Simulation summary

* methylated amorphous SiO2 (a model of SiOCH), with 2.8 Si-CH3 and 1.4 OH per nm², reaction MoF6 → MoF5* + F* (opening one of the surface's Si-O bonds), 1.45 nm² cell, gas at 10 Pa: transition-state theory on optB88-vdW//r2SCAN+rVV10 (remark: r2SCAN+rVV10 missed its lab check on sticking probabilities; one patch of a glass that a learned potential made; the slab may have a lower form; with estimated vibrations) log10(k/s⁻¹) from the adsorbed state at 250 °C 0.6
* amorphous Si3N4 with 4.3 NH2 and 4.3 NH per nm², reaction N-H* + Ru(tmm)(CO)3 → N-Ru(CO)3(tmm·H)* (Ru(tmm)(CO)3 = tricarbonyl(trimethylenemethane)ruthenium) at a full inhibitor layer of methanesulfonic acid (bound by MeSO3H + NH2* → CH3SO3* + NH3; 3.4 per nm²), 1.16 nm² cell, gas at 10 Pa: transition-state theory on optB88-vdW//r2SCAN+rVV10 (remark: not checked against measurements; a higher saddle may lie on the way; from a constrained structure, not a true saddle; its edge-sharing tetrahedra may be unusually reactive; one patch of a glass that a learned potential made; the slab has a lower form; the true top may be higher; with estimated vibrations) log10(k/s⁻¹) from the adsorbed state at 250 °C -14.9